* tetragonal Ag2BC2 (space group I4/mmm, #139), same cell size and shape as Mg2BC2: DFT-PBEsol average nearest-neighbor distance ⟨dNN⟩ 1.784 Å, average nearest-neighbor distance at the 5-coordinate Ag site 2.309 Å
* rhombohedral CdPbSe2 (space group R3m, #160), same cell size and shape as PbHgSe2: r²SCAN+rVV10 average nearest-neighbor distance ⟨dNN⟩ 2.757 Å, average nearest-neighbor distance at the 3-coordinate Cd site 2.687 Å
* trigonal C3Si2Ti (space group P3m1, #156), +1% (10-10) biaxial strain, out-of-plane dimension fixed: DFT-r2SCAN average nearest-neighbor distance ⟨dNN⟩ 1.922 Å, minimum distance from Ti to its nearest neighbors 1.994 Å, first-shell Ti bond distance (max.) 2.104 Å
* orthorhombic InPt2Zn (space group Pmm2, #25), same cell size and shape as MgPt2In: DFT-r2SCAN average nearest-neighbor distance ⟨dNN⟩ 2.762 Å, average nearest-neighbor distance at the 12-coordinate Zn site 2.890 Å
* tetragonal CrIrTa2 (space group P4/mmm, #123), -3.6% (001) biaxial strain, out-of-plane dimension fixed: DFT-r2SCAN average nearest-neighbor distance ⟨dNN⟩ 2.613 Å, minimum distance from Ta to its nearest neighbors 2.578 Å, first-shell Ta bond distance (max.) 3.360 Å
* rhombohedral CGe6Si (space group R3m, #160), uniaxial [0001] strain of +1%, laterally clamped: DFT-r2SCAN average nearest-neighbor distance ⟨dNN⟩ 2.252 Å, minimum distance from Si to its nearest neighbors 1.896 Å, first-shell Si bond distance (max.) 1.896 Å
* trigonal AlCu4ZnZr2 (space group P-3m1, #164), same cell size and shape as Zr2Ni4ZnAl: DFT-r2SCAN average nearest-neighbor distance ⟨dNN⟩ 2.503 Å, average nearest-neighbor distance at the 11-coordinate Cu site 2.629 Å
* monoclinic GaN3Sc2 (space group P2/m, #10), same cell size and shape as Sc2AlN3: DFT-PBEsol average nearest-neighbor distance ⟨dNN⟩ 2.148 Å, average nearest-neighbor distance at the 6-coordinate Ga site 2.168 Å
* rhombohedral AlSb6Y5 (space group R3, #146), same cell size and shape as In5AlSb6: DFT-r2SCAN average nearest-neighbor distance ⟨dNN⟩ 2.774 Å, average nearest-neighbor distance at the 4-coordinate Y site 2.930 Å
* cubic Hf3Sb (space group Pm-3n, #223), same cell size and shape as Ti3Sb: DFT-r2SCAN average nearest-neighbor distance ⟨dNN⟩ 2.677 Å, average nearest-neighbor distance at the 14-coordinate Hf site 3.022 Å
* monoclinic AcRb2S4Y (space group P2/m, #10), same cell size and shape as Rb2AcYSe4: DFT-r2SCAN average nearest-neighbor distance ⟨dNN⟩ 3.062 Å, average nearest-neighbor distance at the 6-coordinate S site 3.264 Å
* zinc-blende AlN, +2.25% [110]/[001] shear strain: DFT-r2SCAN average nearest-neighbor distance ⟨dNN⟩ 1.882 Å, minimum distance from N to its nearest neighbors 1.882 Å, first-shell N bond distance (max.) 1.901 Å
* tetragonal Al2MnPb (space group I4/mmm, #139), same cell size and shape as MnGaAl2: DFT-r2SCAN average nearest-neighbor distance ⟨dNN⟩ 2.683 Å, average nearest-neighbor distance at the 12-coordinate Pb site 2.728 Å
* rhombohedral ordered PbS0.8Se0.2 (space group R3m, #160), same cell size and shape as Hg5S4Se: DFT-r2SCAN average nearest-neighbor distance ⟨dNN⟩ 2.662 Å, average nearest-neighbor distance at the 4-coordinate Pb site 2.696 Å
* tetragonal CeO4Sn (space group P4/mmm, #123), -4.5% (001) biaxial strain, out-of-plane dimension fixed: DFT-HSE06 average nearest-neighbor distance ⟨dNN⟩ 2.170 Å, minimum distance from Ce to its nearest neighbors 2.257 Å, first-shell Ce bond distance (max.) 2.257 Å
* monoclinic O2Sb (space group C2/c, #15), same cell size and shape as BiO2: DFT-r2SCAN average nearest-neighbor distance ⟨dNN⟩ 2.019 Å, avg. 1NN shell distance (Sb site) 2.086 Å
* Cs2InScS4 (space group P-3m1), on the lattice of Rb2InScS4: DFT-r2SCAN average nearest-neighbor distance ⟨dNN⟩ 2.794 Å, average nearest-neighbor distance at the 6-coordinate Cs site 3.316 Å
* rhombohedral ordered In0.6Al0.4P0.4Sb0.6 (space group R3m, #160), same cell size and shape as Ga3Al2P2Sb3: DFT-r2SCAN average nearest-neighbor distance ⟨dNN⟩ 2.508 Å, average nearest-neighbor distance at the 4-coordinate In site 2.633 Å
* monoclinic AgCuGeS2Te (space group Cm, #8), +3% (010) biaxial strain, out-of-plane dimension fixed: DFT-r2SCAN average nearest-neighbor distance ⟨dNN⟩ 2.391 Å, minimum distance from Ge to its nearest neighbors 2.236 Å, first-shell Ge bond distance (max.) 2.271 Å
* monoclinic As3CuPb2 (space group Cc, #9), +3% (010) biaxial strain, out-of-plane dimension fixed: DFT-r2SCAN average nearest-neighbor distance ⟨dNN⟩ 2.541 Å, minimum distance from As to its nearest neighbors 2.403 Å, first-shell As bond distance (max.) 2.439 Å
* normal spinel O4SnZn2, same cell size and shape as Zn2PbO4: DFT-r2SCAN average nearest-neighbor distance ⟨dNN⟩ 2.042 Å, average nearest-neighbor distance at the 4-coordinate Sn site 2.001 Å
* Ag3SiF7 (space group Cm), +4.5% biaxial strain in the (100) plane, other dimensions held: DFT-PBEsol average nearest-neighbor distance ⟨dNN⟩ 1.883 Å, minimum distance from F to its nearest neighbors 1.691 Å, first-shell F bond distance (max.) 2.242 Å
* orthorhombic Ag3Ir (space group Cmmm, #65), same cell size and shape as IrRh3: DFT-r2SCAN average nearest-neighbor distance ⟨dNN⟩ 2.693 Å, average nearest-neighbor distance at the 12-coordinate Ag site 2.694 Å
* hexagonal HfReSi (space group P-62m, #189), same cell size and shape as TaReSi: DFT-r2SCAN average nearest-neighbor distance ⟨dNN⟩ 2.524 Å, average nearest-neighbor distance at the 11-coordinate Hf site 2.792 Å
* monoclinic Br2ISc (space group C2/m, #12), same cell size and shape as TlBr2I: r²SCAN+rVV10 average nearest-neighbor distance ⟨dNN⟩ 3.024 Å, average nearest-neighbor distance at the 10-coordinate Sc site 3.386 Å
* orthorhombic AgCa (space group Cmcm, #63), same cell size and shape as YAg: DFT-PBEsol average nearest-neighbor distance ⟨dNN⟩ 2.946 Å, average nearest-neighbor distance at the 7-coordinate Ca site 3.062 Å
* rhombohedral AuF6Rb (space group R-3m, #166), same cell size and shape as CsAuF6: DFT-r2SCAN average nearest-neighbor distance ⟨dNN⟩ 2.062 Å
* CaPb2F6 (space group Immm), on the lattice of SrPb2F6: DFT-r2SCAN average nearest-neighbor distance ⟨dNN⟩ 2.457 Å, average nearest-neighbor distance at the 8-coordinate Ca site 2.451 Å
* hexagonal ordered Sc2In0.5Al0.5 (space group P-6m2, #187), +1.5% [0001]/[1-100] shear strain: DFT-r2SCAN average nearest-neighbor distance ⟨dNN⟩ 2.923 Å, minimum distance from Sc to its nearest neighbors 2.865 Å, first-shell Sc bond distance (max.) 3.303 Å
* Mg2CdO3 (space group P42/mmc), on the lattice of Mg2ZnO3: DFT-r2SCAN average nearest-neighbor distance ⟨dNN⟩ 1.934 Å, average nearest-neighbor distance at the 4-coordinate Cd site 2.090 Å
* trigonal SSn (space group P3m1, #156), +1.5% (0001) biaxial strain, out-of-plane dimension fixed: r²SCAN+rVV10 average nearest-neighbor distance ⟨dNN⟩ 2.632 Å, minimum distance from Sn to its nearest neighbors 2.632 Å, first-shell Sn bond distance (max.) 2.632 Å
* hexagonal MoNbS2Se2 (space group P-6m2, #187), same cell size and shape as MoVS2Se2: rVV10 average nearest-neighbor distance ⟨dNN⟩ 2.518 Å, average nearest-neighbor distance at the 6-coordinate Nb site 2.483 Å